Simulation summary

- CdSnAsP (#24): r²SCAN+SOC (remark: The undoped crystal's own electrons and holes change the coefficient by 10 μV/K or more up to 10¹⁸ per cm³ at 600 K and up to 10¹⁹ at 900 K, and the second set's often at heavier doping and lower temperature too. Those values, of which some even have their sign reversed, hang on the gap, and on giving electrons and holes the same relaxation time. r2SCAN usually makes a gap too narrow. HSE06 gives these bands a gap of 0.75 eV) ni at room temperature 7.9e+14 cm^-3, ni at 600 K 1.3e+17 cm^-3, ni at 900 K 1e+18 cm^-3
- tetragonal scheelite BVO: r2SCAN Bi root mean square displacement (1D RMSD) at 0 K 0.036 Å, V root mean square displacement (1D RMSD) at 0 K 0.038 Å, O root mean square displacement (1D RMSD) at 0 K 0.062 Å